DFT results

r2SCAN meta-GGA run on alpha-SnSe [Pnma, orthorhombic] finished: electron-phonon coupling strength calculated with r2SCAN for 0.05 added electrons per atom = 0.56, r2SCAN logarithmically averaged phonon energy ħω_log with 0.05 added electrons per atom = 9.0 meV, r2SCAN-based critical temperature for superconductivity in anisotropic theory under n-type doping of 0.05 electrons per atom = 2.1 K, r2SCAN-calculated critical temperature for superconductivity at an electron doping level of 0.05 per atom = 1.7 K
r2SCAN meta-GGA run on Zn3BeSe4 (zinc beryllium selenide) [P-43m, cubic] finished: electron-phonon coupling strength calculated with r2SCAN for 0.05 added electrons per atom = 0.472, r2SCAN logarithmically averaged phonon energy ħω_log with 0.05 added electrons per atom = 11.6 meV, r2SCAN-based critical temperature for superconductivity in anisotropic theory under n-type doping of 0.05 electrons per atom = 1.1 K, r2SCAN-calculated critical temperature for superconductivity at an electron doping level of 0.05 per atom = 1.0 K
r2SCAN meta-GGA run on AuI2 [P-1] finished: electron-phonon coupling strength calculated with r2SCAN for 0.05 added electrons per atom = 0.484, r2SCAN logarithmically averaged phonon energy ħω_log with 0.05 added electrons per atom = 5.5 meV, r2SCAN-based critical temperature for superconductivity in anisotropic theory under n-type doping of 0.05 electrons per atom = 0.7 K, r2SCAN-calculated critical temperature for superconductivity at an electron doping level of 0.05 per atom = 0.6 K